rev-vdW-DF2 gives CoFeB2 in Pmma, #51 (1/1 SL) a net moment of 0.2 μB/atom. MACE-MPA-0 (machine-learned potential) predicts that SrBaHfZrO6 in P4/mmm (2 + 2 superlattice) has a volume of 15 Å³/atom. MACE-MPA-0 (machine-learned potential) gives La6LuSc in Pmm2 (2 + 2 superlattice) a volume of 34 Å³/atom. rev-vdW-DF2 predicts that an ultrathin sheet of TaS2 (bilayer, parallel stacking, S above subsurface S) has a density of states within about 0.2 eV of the Fermi level of 0.516 states/eV per atom and a binding energy of the two layers of 0.431 J/m². SevenNet-l3i5 (machine-learned potential) predicts that Zn4TeSeS2 in Cm, #8 (1/1 SL) has a volume of 23 Å³/atom. revPBE+D3(BJ) predicts that an ultrathin sheet of Zn2PBr (parallel-stacked bilayer, Br on top of Zn) (remark: doubtful) has an ionization energy of 4.0 eV. GLLB-SC gives Ge4SSe3 in Pm, #6 a mean electron mass of 0.26 m_e. rev-vdW-DF2 predicts that a sheet of C (two layers, parallel, C over C) (remark: doubtful) has a work function of 4.4 eV. LDA gives LiCuClBr in Pm (1 + 1 superlattice) (remark: doubtful) a hole mass (harmonic mean over directions) of 1.058 m_e. r2SCAN+D3(BJ) predicts that MoNbSe2S2 in Pm, #6 (2/2 SL) has a mean distance from S to its 3 nearest neighbours of 2.446 Å and a mean distance from Se to its 3 nearest neighbours of 2.549 Å. PBEsol predicts that NbTiCN in P3m1, #156 has a density of states within about 0.4 eV of the Fermi level of 0.305 states/eV per atom. HSEsol predicts that an ultrathin sheet of SnS2 has an ionization energy of 7.4 eV.